Calculated properties

Q: What does HSE06 give for Bi2LaSb2 (1 0 0) (Cmcm) (6.7-Å-thick slab)?
A: The electronic density of states near the Fermi level (within about 0.2 eV) is 0.286 states/eV per atom.

Task: estimate the TASK result for SnAu (1 0 0) (Pnma) (8.7-Å-thick slab) (remark: doubtful).
Answer: work function φ 4.1 eV

Task: estimate the rVV10 result for As on the N site (site 2 of 4) in Al3Ga5N4P4 (R3m) (1 of 12 replaced) (remark: doubtful: it includes the strain energy of another functional's geometry).
Answer: energy of substitution 0.2 eV

Task: estimate the PBEsol result for Hf2Sc7 (P-31m).
Answer: bulk modulus 63 GPa

Q: What does PBEsol give for TaTlF6 (11-20) (R-3m) (7.8-Å-thick slab)?
A: The ionisation energy is 8.9 eV.

Task: estimate the PBEsol+DMFT result for XA-type CoFe2Si.
Answer: largest lasting magnetic moment of any d shell in the paramagnetic regime 2.407 μB and maximum short-time (τ = 0) d-shell moment 2.651 μB

Q: What does r2SCAN give for a neutral H interstitial in CrIr2Rh (Amm2) (32-atom cell)?
A: The electronic density of states near the Fermi level (within about 0.4 eV) is 0.870 states/eV per atom, the spin polarisation in the vicinity of the Fermi level is 32.21 %, the total spin moment per cell is 9.142 μB and the highest spin moment of any atom is 2.301 μB.

Task: estimate the PBEsol result for Br on the S site in CuAu-ordered InCuS2 (1 of 16 replaced).
Answer: energy of substitution 1.0 eV